Simulation summary

Within DFT-r2SCAN, a Sb dopant on a La site in hexagonal La₂O₃ (total magnetic moment 1 μB for q = +1 and 0 μB for q = 0) (remark: one charge is never the lowest (negative U); such values missed their lab check) is found to have an emission FWHM at 0 K for electron capture in charge state +1 of 0.52 eV.
Dissolved Cr in Au [Fm3̄m] was studied in DFT-r2SCAN (remark: this method missed its lab check on differences between solutes), where its equilibrium E_a for diffusion via vacancies, from the ground-state site equals 1.23 eV.
the dissociation of adsorbed HCOOH into adsorbed COOH and H on Br-precovered Mo(321) (6.3 Br atoms per nm²) (surface cell area 1.11 nm²) was studied in harmonic transition-state theory on r2SCAN+rVV10//rev-vdW-DF2 (remark: the same calculation in rev-vdW-DF2 missed its lab check on clean surfaces' barriers; any barrier to entering the layer is left out), where its log₁₀ of the reaction probability per gas-surface collision at 300 °C, without blocking by the layer equals 0.0.
The band of the O-H stretch of hydrogen-bonded OH bonded to two Al (the lower in wavenumber of 2 such; one mode per cell) at the reacting site after the step O-H* + Si(nPr)Cl3 → O-Si(nPr)Cl2* + HCl on hydroxyl-covered (0001) face of alpha-Al₂O₃ with 15.3 bridged OH groups/nm² (cell area 1.4 nm²) was studied in DFT-PBEsol (remark: the product may have lower forms), where its average interatomic distance in the bonds that stretch equals 0.980 angstrom.
Within r2SCAN molecular dynamics, the recoil ejection of HfBr from the surface of hydroxylated m-HfO₂(1̄11) (terminal OH: 2.3 nm⁻², bridging OH: 2.3 nm⁻²) with 3.1 nm⁻² Br replacing OH (one trajectory at a recoil energy of 23.82 eV, collective outward-normal kick to HfBr including bridging ligands, 5 Hf-O, 1 Hf-Br and 1 Br-Hf surface bonds, Hf 2.05 Å below the highest atom, 1.31 nm² cell, 0 K, departing species defined as the kicked atoms and any ligands hanging on them, excluding any that split off) is found to have an inward force on the departing fragment at 127.3 fs of 6.89 eV/Å, an inward force on the departing fragment at 182.8 fs of -0.84 eV/Å, an inward force on the departing fragment at 238.3 fs of 0.47 eV/Å and an inward force on the departing fragment at 284.8 fs of 5.69 eV/Å.
Within optB88-vdW//rev-vdW-DF2, Al(N(CH3)2)F2 adsorbed on Al-terminated Ni2Al3(10-11) (remark: the same calculation in rev-vdW-DF2 missed its lab check on binding energies) is found to have a harmonic free energy of adsorption at 10 Pa and 200 °C of -1.58 eV, a harmonic free energy of adsorption at 10 Pa and 300 °C of -1.29 eV and a harmonic free energy of adsorption at 10 Pa and 400 °C of -1.00 eV.
Interstitial Ag in GaAl3P4 [P-43m] (an ordered alloy, with the pure elements as reservoirs) was studied in r2SCAN with HSE06 band edges (remark: a lower state may be missing; not checked against measurements), where its defect formation energy at mid-gap equals 2.15 eV and its defect charge state q (E_F at midgap) equals 1 e.
a Ge dangling bond (backed by two Si and one Ge) near the interface of SiO2 on relaxed Si0.75Ge0.25(001) (0.9 Å into the Si0.75Ge0.25 from interface 1, total charge 0, reaction: Ge-H → bare Ge + H in a nearby bond) was studied in RPBE + transition-state theory with a kT/h prefactor (remark: one path at one site in one model; the products have a lower arrangement; the same calculation in HSE06 missed its lab check), where its log10 k_r (s⁻¹, ZPE-corrected, T = 125 °C) equals 10.9 and its log10 k_r (s⁻¹, ZPE-corrected, T = 400 °C) equals 11.9.
Within DFT-r2SCAN, an O atom (of a hydroxyl; neighbours Ga at 1.97 Å (which has 4 O), Ga at 2.22 Å (5 O), Zn at 2.22 Å (5 O); H at 0.972 Å; 0.97 Å from the defect) at interstitial H (charge -1; as a hydroxyl; nearest metals Ga at 2.2 Å, Zn at 2.5 Å, Ga at 2.5 Å, Ga at 2.7 Å and Ga at 3.1 Å) in amorphous gallium-zinc oxide (5:1 Ga:Zn) (remark: such values missed their lab check; a learned potential made the glass; metals trap two of the electrons; includes a lasting rearrangement of the glass; the sign means little, as η is near 1) is found to have a ¹⁷O QCC (C_Q) of -4.90 MHz and an asymmetry parameter of the nuclear quadrupole interaction of 0.99.
Within DD-PBE0 on HSE06 geometries, interstitial Mn adjacent to substitutional Au in diamond cubic Si (charge 0, spin 2, about Cs symmetry, nucleus: Si with 4 Si at 2.32 to 2.36 Å, 4.83 Å from the atom with the most spin) (remark: sensitive to the k-mesh) is found to have a spin-up minus spin-down electron count in the atom's Voronoi cell of 0.044 electrons.
Within r2SCAN+rVV10//rev-vdW-DF2, N₂H₄(ads) → 2 NH₂(ads) on Ru(0001) with 5.9 preadsorbed Cl atoms per nm² (surface cell area 1.02 nm²) (remark: the same calculation in rev-vdW-DF2 missed its lab check on clean surfaces' barriers) is found to have a transition-state energy relative to the adsorbed reactant of 0.62 eV, an E_a of the reverse step, with the products adsorbed apart as the reference of 1.72 eV and a ΔΔE_TS (covered − clean, each vs. gas phase) of 0.10 eV.
An O atom (bonded to 3 In and 1 Ga at 1.96 to 2.26 Å) in amorphous InGaZnO₄ quenched at 3 K/ps (pristine, quenched model 6) was studied in r2SCAN with semicore states (remark: such values missed their lab check; a learned potential made the glass), where its ¹⁷O QCC (C_Q) equals 3.52 MHz.
adsorbed CH₂CHCH → adsorbed CHCHCH + adsorbed H on η2-CuAl(001) with Al/Cu termination, lattice axes labelled so that b < c < a was studied in optB88-vdW//rev-vdW-DF2 (remark: the same calculation in rev-vdW-DF2 missed its lab check), where its transition-state energy relative to the adsorbed reactant equals 1.13 eV.
The reaction O-AlMeCl* + H2O → O-AlMe(OH)* + HCl (co-reactant's ligand exchange; following O-H* + AlMe2Cl → O-AlMeCl* + CH4; the grafted Al is bonded to one O and one OH of the surface) on α-cristobalite SiO₂(101) surface with 4.9 single silanol groups/nm² (1.63 nm² supercell) was studied in r2SCAN+rVV10, where its outward dipole moment change Δμ per cell after the reaction step, relative to the surface before it, excluding any gas-phase product equals 0.35 e Å.
Within DFT-r2SCAN, an O atom (neighbours Zn at 1.91 Å (which has 3 O), Zn at 1.97 Å (4 O), Zn at 2.02 Å (4 O), Zn at 2.03 Å (4 O); 2.91 Å from the defect) at an O vacancy holding one H (charge +1; as H on metal; the missing O was bonded to 1 In and 3 Zn; nearest metals Zn at 1.8 Å, Zn at 2.0 Å, In at 2.4 Å, Zn at 2.5 Å and Zn at 3.0 Å) in amorphous indium-zinc oxide (1:3 In:Zn) (remark: not checked against measurements; a learned potential made the glass; without the cell's charged background, about 0.2 eV higher per unit of positive charge; with the core hole its sign may differ) is found to have an initial-state O 1s binding energy relative to the average for oxygen in the defect-free film of 0.28 eV and a ΔE_B(O 1s, initial state) with respect to the same site in the defect-free cell of 0.37 eV.
Within DFT-HSE06, antisite Ga on the As sublattice adjacent to antisite Ga on the As sublattice in zinc blende GaAs (charge 0, spin 1, about Cs symmetry, nucleus: Ga with 3 As at 2.44 to 2.52 Å and 1 Ga at 2.56 Å, 2.56 Å from the atom with the most spin, mean of 2 alike) (remark: the ground state is unsure; the isotropic part lacks core polarization) is found to have a smallest-magnitude principal value of the ⁶⁹Ga hyperfine tensor of 16.3 MHz, an intermediate-magnitude principal value of the ⁶⁹Ga hyperfine tensor of 17.7 MHz and a principal value of A(⁶⁹Ga) with the greatest magnitude of 29.1 MHz.